First-principles data

According to HSE, the (110) facet of cubic BP (thickness t = 6.4 Å) has a valence band maximum below the vacuum level of 6.26 eV.